gas-phase electron-impact dissociative ionization SnCl₃(NH₂) + e⁻ → NH₂⁺ + SnCl₃ + 2e⁻ by r2SCAN-D4//ωB97X-D3(BJ) (remark: not checked against measurements) => thermochemical reaction threshold ΔE(0 K) 13.85 eV
H-passivated Si(001)-(2×1), reaction GeH4(g) + H* → GeH3* + H2(g) (exchange with a surface group; the molecule's Ge atom gives one of its own H atoms to the leaving group, and takes the surface's) at a surface Si atom, 2.36 nm² supercell by rev-vdW-DF2//r2SCAN+rVV10 (remark: not checked against measurements) => surface reaction barrier from the adsorbed reactant, E_act 1.94 eV, ETS relative to separated reactants 1.74 eV, energy barrier of the reverse surface reaction, from adsorbed products 2.12 eV, ΔE‡_overall, largest rise from any state to a subsequent one, desorption step included 1.94 eV
aqueous cleavage of the Si-N bond of Si(OH)3-NH2 (a cluster model of silicon nitride) by NH2OH (by its O), extra explicit waters: 3, etchant: 1 M, mechanism: associative by ωB97M-V/C-PCM//B3LYP-D4 (remark: this method missed its lab check; in ωB97M-V/SMD it lies below a neighboring minimum, so is no barrier from that side) => TS2 free energy referenced to the free reactants (H-transfer step, T = 25 °C) 32.0 kJ/mol
phosphosilicate glass (P/Si molar ratio 0.125, simulated as Si₃₂P₄O₇₄), reaction P-O + NH3 → P-NH2 + H-O of one molecule with one P-O bond, P–O scission at a site chosen as representative, 1.56 Å bond, target P bound to 4 O, leaving-group O shared by 1 P and 1 Si with a bridging angle of 143° by PBE0-D3(BJ) on r2SCAN+rVV10 geometries (remark: the same calculation in r2SCAN+rVV10 missed its lab check on reaction energies; the glass is a bond-switching model) => ΔrE relative to the infinitely separated molecule and glass, negative if exoergic 0.01 eV
4H-silicon carbide, Al_Si defect, site 2b, first coordination shell 4 × C, average site–C distance 1.89 Å by r2SCAN with HSE06 band edges (remark: a further charge may be stable; this method missed its lab check) => most positive stable charge state 0.00 e, q_min (lowest stable charge state) -1 e
(101) surface of α-cristobalite SiO₂ with a single-silanol density of 4.9 nm⁻², etch step (*O)3SiH + HF(g) → (*O)2SiHF + *OH (HF breaking the Si-O back bond), cell area 1.63 nm² by rev-vdW-DF2//r2SCAN+rVV10 (remark: r2SCAN+rVV10 missed its lab check on barriers) => E(TS) − E(adsorbed reactants) 1.40 eV, TS energy relative to isolated reactants 0.76 eV, reverse barrier 0.64 eV
Mo2 cluster adsorbed on clean TiN(100), most stable isomer lying flat on the surface by r2SCAN+rVV10 => smallest Mo-Mo separation within the cluster 2.11 Å, minimum distance to surface N atoms 2.04 Å, cluster charge by Bader (QTAIM) partitioning 0.00 e, net Hirshfeld spin moment of the cluster 1.0 Bohr magnetons, cluster–support adhesion energy, E_adh (gas-phase cluster fixed in the adsorbed geometry as reference, positive for binding) 3.79 eV
near-interface O vacancy with Cl incorporated in an amorphous Al₂O₃/bixbyite In₂O₃(001) stack, 4.7 Å deep in bixbyite-phase In₂O₃, relative to interface 1 by HISS (remark: one site in one model; not checked against measurements) => energy of the passivation reaction (products minus reactants), with the atomic chemical potential set by Cl₂ molecules and EF at the centre of the gap of bixbyite In₂O₃ -0.22 eV, passivation reaction energy (negative if exothermic) from HCl, releasing 1/2 H2 (Fermi level at mid-gap of bixbyite In2O3) 0.80 eV
eta2-CuAl (space group C2/m), r²SCAN geometry, b < c < a setting by PBEsol + Boltzmann transport with a constant mean free path (remark: the same calculation in r2SCAN missed its lab check) => ordinary ⟨RH⟩ (295 K, B → 0, orientation average) 1.26 ×10⁻¹⁰ m³/C
N on freestanding ML-WS₂, surface coverage 0.72 /nm² by HSE06-D3//r2SCAN+rVV10 (remark: not checked against measurements; at best metastable, as a reacted form is lower in r2SCAN+rVV10) => E_ads (negative for stable adsorption) -0.91 eV, E(adsorbate/surface) − E(surface) − ½E(N₂) 4.00 eV
Ga-doped wurtzite Al₀.₇₅Sc₀.₂₅N with Ga on 8.33% of cation sites, (0001) film, equibiaxial strain +2%, one SQS realization, cell contents Al₃₂Sc₁₂Ga₄N₄₈ by LDA (remark: not checked against measurements) => longitudinal sound velocity v33^D 8.50 km/s
the (101) twin boundary in monoclinic HfO2 by r²SCAN (remark: from thin grains and few k-points, so it can be tenths of an eV off) => calculated Eg 4.77 eV